Simulation summary

* missing oxygen atom with 2 added hydrogen atoms near the Si(001)/HfO2 interface, depth 1.1 Å into a-HfO2 above interface 1, the upper Si(001) face: HISS (remark: one site in one model; a metastable level in HSE06; the same calculation in HSE06 missed its lab check) transition level above valence band of Si (+1/0) 0.28 eV
* a Si vacancy near the interface of Hf0.5Zr0.5O2/SiO2 on Si(001), 1.7 Å into the Si from interface 1, the upper (001) face of Si against SiO2, at a site bonded to 4 Si: HSE06 (remark: one site in one model; one charge is only metastable; a nearby site is lower; a lower state of another sort isn't counted; the defect moves or rebonds away from this site; includes a wider rearrangement of the stack; this method missed its lab check) transition level above valence band of Si (+1/0) -0.15 eV, transition level below conduction band of Si (+1/0) 1.27 eV, transition level above valence band of amorphous SiO2 (+1/0) 3.82 eV, transition level below conduction band of amorphous SiO2 (+1/0) 3.65 eV, transition level above valence band of amorphous Hf0.5Zr0.5O2 (+1/0) 2.96 eV, transition level below conduction band of amorphous Hf0.5Zr0.5O2 (+1/0) 2.35 eV
* Si vacancy with added H near the interface of SiO2 on Si(001) (model 3), distance from interface 1 into the Si: 3.4 Å: HISS (remark: one site in one model; includes a wider rearrangement of the stack; its rebonding leaves an atom further out short of a bond; the same calculation in HSE06 missed its lab check) transition level above valence band of Si (+1/0) 0.39 eV, transition level above valence band of Si (0/-1) 1.16 eV
* silicon vacancy close to the Si(001)/Al2O3 interface, Al2O3/Si(001) interface 1 at the upper face of the Si, 4.6 Å deep in Si, site with Si coordination number 4: TASK (remark: one site in one model; the defect moves or rebonds away from this site; a nearby site is lower; a lower state of another sort isn't counted; includes a wider rearrangement of the stack; not converged with the cell's size; the same calculation in HSE06 missed its lab check) transition level above valence band of Si (0/-2) 0.78 eV
* substitutional P on the Si site with added H near the Si4O5N2/Si(001) interface, distance from interface 1 into the Si: 3.5 Å: HSE06 (remark: one site in one model; one charge is only metastable; its depth differs with its charge; this method missed its lab check) transition level above valence band of Si (+1/0) -0.06 eV
* an O vacancy near the interface of HfO2/SiO2 on Si(001) (model 2), 4.6 Å into the amorphous HfO2 from interface 3, the second interface of SiO2 with HfO2, at a site bonded to 3 Hf: r2SCAN (remark: one site in one model; one charge is only metastable; the glass itself may hold the carrier; not converged with the cell's size; a lower structure may be missing; the same calculation in HSE06 missed its lab check) transition level above valence band of Si (+2/+1) 1.32 eV
* vacant N site near the junction of Si2N2O with the (001) surface of Si, layer: amorphous Si2N2O, distance from interface 1: 2.4 Å, bonded atoms: 3 Si: r2SCAN (remark: one site in one model; one charge is only metastable; the defect moves or rebonds away from this site; the same calculation in HSE06 missed its lab check) transition level above valence band of Si (+1/0) 1.32 eV, transition level above valence band of Si (+1/-1) 0.95 eV
* an N dangling bond (backed by two Si) near the interface of Si3N4 on Si(001), 3.1 Å into the amorphous Si3N4 from interface 1: HSE06 (remark: one site in one model; one charge is only metastable; the glass itself may hold the carrier; this method missed its lab check) transition level above valence band of Si (0/-1) -0.44 eV
* V_Si near the interface of ZrO2-capped SiO2 on Si(001), SiO2/Si(001) interface 1 at the upper face of the Si, 7.2 Å deep in Si, site with Si coordination number 4: TASK (remark: one site in one model; one charge is only metastable; a nearby site is lower; a lower state of another sort isn't counted; the same calculation in HSE06 missed its lab check) transition level above valence band of Si (+2/+1) -0.40 eV